## Si(100)-(2×1) with H-Si-Si-H surface dimers (one H per dimer atom), reaction Si-H* + Mo(C6H6)2 → Si-Mo(C6H6)(C6H6·H)*, 1.18 nm² cell, gas at 10 Pa
transition-state theory on r²SCAN+rVV10 results
remark: this method missed its lab check on sticking probabilities; a lower path may exist; a structure isn't fully relaxed; with estimated vibrations
log10 of the net rate per site in s⁻¹ at 150 °C, ignoring competing reactions: -18.4
log10 of the net rate per site in s⁻¹ at 250 °C, ignoring competing reactions: -14.7
log10 of the net rate per site in s⁻¹ at 350 °C, ignoring competing reactions: -12.2
log10 of the net rate per site in s⁻¹ at 450 °C, ignoring competing reactions: -10.5

## bare TiN(100) surface, reaction [CO2]H* + RuO4 → [CO2]ORuO2(OH)* at a full inhibitor layer of HCOOH (bound by HCOOH → CHO2* + ½ H2; 5.6 per nm²), 1.78 nm² cell, gas at 10 Pa
transition-state theory on rev-vdW-DF2//r²SCAN+rVV10 results
remark: not checked against measurements; its electronic state is in doubt; the adsorbed precursor is ionized, so this holds only at about one per cell; with estimated vibrations
log10 of the net rate per site in s⁻¹ at 150 °C, ignoring competing reactions: 0.8
log10 of the net rate per site in s⁻¹ at 250 °C, ignoring competing reactions: 0.5
log10 of the net rate per site in s⁻¹ at 350 °C, ignoring competing reactions: 0.4

## clean (001) surface of C54-TiSi2, reaction MoO2Cl2 → MoO2Cl* + Cl* at a full inhibitor layer of 3-hexyne (bound by hexyne → C6H9* + H*; 2.6 per nm²), less one molecule per cell,, 1.57 nm² cell, gas at 10 Pa
transition-state theory on optB88-vdW//r²SCAN+rVV10 results
remark: not checked against measurements; its electronic state is in doubt; the product can fall back, so it assumes a further step that takes 1 s; the slab has a lower form; with estimated vibrations
log10 of the net rate per site in s⁻¹ at 250 °C, ignoring competing reactions: -9.2
log10 of the net rate per site in s⁻¹ at 400 °C, ignoring competing reactions: -7.2
log10 of the net rate per site in s⁻¹ at 550 °C, ignoring competing reactions: -5.9

## clean Ru(0001), reaction HfCp(OMe)3 → C8H13HfO3* + H* (by C-H scission; HfCp(OMe)3 = (cyclopentadienyl)trimethoxohafnium) at a full inhibitor layer of (dimethylamino)trimethylsilane (bound by SiMe3(NMe2) → SiC5H14N* + ½ H2; 1.9 per nm²), 1.57 nm² cell, gas at 10 Pa
transition-state theory on optB88-vdW//r²SCAN+rVV10 results
remark: not checked against measurements; assumes that the H is carried off; the inhibitors move aside, over an unknown barrier; with estimated vibrations
log10 of the net rate per site in s⁻¹ at 150 °C, ignoring competing reactions: -11.3
log10 of the net rate per site in s⁻¹ at 250 °C, ignoring competing reactions: -10.3
log10 of the net rate per site in s⁻¹ at 350 °C, ignoring competing reactions: -9.6